Calculated properties

formula	space group	system	method	result
ErAuCu4	F-43m	-1.2% biaxial strain in the (001) plane	DFT-PBEsol	average DOS within approximately ±0.2 eV of the Fermi level 1.377 states/eV per atom; spin polarisation near the Fermi level -57.16 %; max. atomic spin moment ms 2.598 Bohr magnetons; E(ε) − E(0) 2.425 meV atom⁻¹; mean in-plane normal stress in the tension-positive convention -2.381 GPa
Zr2As	I4/mmm	uniaxial strain ε = +1% along [001]	DFT-HSE06	calculated band-gap energy 0.00 eV